Computed values

| Formula | Space group | Functional | Shear modulus [GPa] | Young's modulus [GPa] | Poisson ratio | Density [g/cm³] | Hydrostatic bulk modulus [GPa] | Universal anisotropy index |
|---|---|---|---|---|---|---|---|---|
| IrTeSe4 | No. 12 | r2SCAN+rVV10 | 25.5 | 64.4 | 0.26 | 7.65 | 33.3 | 3.9 |
| Rh2ZrAl | No. 139 | r2SCAN meta-GGA | 76.3 | 203 | 0.33 | 8.64 | 196 | 0.73 |
| BiRh2Te2 | No. 194 | r2SCAN+rVV10 | 28.9 | 75.8 | 0.31 | 9.70 | 63.1 | 0.38 |
| Tl3AsO4 | No. 173 | r2SCAN meta-GGA | 8.8 | 20.8 | 0.18 | 7.26 | 9.7 | 1.1 |